DFT results

Crystal, Case, Method, Remark, "log10 θ_mol,eq (fractional, non-reactive) at 250 °C"
amorphous SiO2 with 4.1 OH/nm², "(1-ethyl-1,4-cyclohexadiene)(ethylbenzene)ruthenium adsorbed on a full inhibitor layer of butylphosphonic acid (bound by BuPO3H2 + OH* → PC4H10O3* + H2O; 3.4 per nm²), at a gas pressure of 10 Pa, in a 1.45 nm² simulation cell", transition-state theory on optB88-vdW//r²SCAN+rVV10, not checked against measurements; one patch of a glass that a learned potential made; the slab has a lower form; with estimated vibrations, -5.3